Calculated properties

formula	space group	system	theory	remark	hole mass (harmonic mean over directions) [m_e]
WMoO6	Pmm2	-1.2% biaxial strain in the (001) plane	PBE	doubtful: the gap is so narrow that the bands may be inverted	1.655